compound, case, method, remark, thermodynamic transition level ε(+2/+1) relative to the valence band maximum of amorphous InGaZnO4 [eV]
a-SiO2/a-InGaZnO4 interface with a nearby oxygen vacancy, 5.6 angstroms inside the SiO2 (amorphous) from interface 1, TASK, one site in one model; the same calculation in HSE06 missed its lab check, 2.46